At the r²SCAN+SOC level, Co8LaY3 [R3m, #160] shows a magnetic anisotropy constant K of -0.012 MJ/m³ and a magnetic anisotropy energy (MAE) of -0.0018 meV per magnetic atom.

According to HSE06+SOC, the In0.5625Al0.125Ga0.3125As0.75Sb0.25/InAs heterojunction (substrate: InAs(110)) has an Ec(InAs) - Ec(In0.5625Al0.125Ga0.3125As0.75Sb0.25) of -0.239 eV and a theoretical energy gap of In0.5625Al0.125Ga0.3125As0.75Sb0.25 of 0.335 eV.

At the r²SCAN+SOC level, Ge4NbNi2Zr [P4mm, #99] shows an orbital magnetic moment of niobium with spins along c of 0.005 μ_B.

According to DFT (r2SCAN), Al0.9Si0.1N1.03/InAlAs2 (remark: a learned potential made the glass; this method failed its lab check) has a ρ (insulator) of 3.076 g cm⁻³ and an optical dielectric constant of the insulator of 4.421.

According to hybrid DFT (HSE06), CoGaO4Rh [P4122, #91] has a theoretical direct gap Eg^dir of 2.73 eV.

At the r²SCAN+SOC level, FeMnNbTi [P4mm, #99] shows a magnetic anisotropy constant K of 0.031 MJ/m³ and a magnetic anisotropy energy (MAE) of 0.011 meV per magnetic atom.

At the r²SCAN+rVV10 level, the 197Au Mössbauer spectrum of Ba6AuP2N [P21/c] shows a quadrupole splitting ΔEQ of Au of -4.48 mm/s, an EFG tensor eigenvalue Vzz for Au of -42.0 ×10²¹ V/m² and an EFG asymmetry parameter η at the Au site of 0.19.

According to r²SCAN+rVV10, a bilayer with WS2 on top of BiTeBr has an interface dipole (ID) of -0.001 eV.

According to DFT (r2SCAN), AsCu2O4 [I41/amd, #141] has a spin-wave stiffness of 361 meV Å² and an exchange stiffness coefficient of 1.9 pJ/m.

According to r²SCAN+D3, amorphous Sb10Si6S84 (remark: a learned potential made the glass; the network and its density may be an artifact of the potential) has a theoretical bandgap without tail states of 2.279 eV.

At the DFT (r2SCAN) level, AlBaIr [Pnma, #62] shows an EFG asymmetry parameter η at the Ba site of 0.12, an EFG tensor eigenvalue Vzz for Ir of -9.68 ×10²¹ V/m² and an EFG asymmetry parameter η at the Ir site of 0.89.

According to DFT (r2SCAN), Pd2AgAu [P4/mmm] has an EFG tensor eigenvalue Vzz for Au of -4.80 ×10²¹ V/m², an EFG asymmetry parameter η at the Au site of 0.00, an Au quadrupolar coupling magnitude of 63.5 MHz and an Au NQR frequency ν_NQR (highest line) of 31.8 MHz.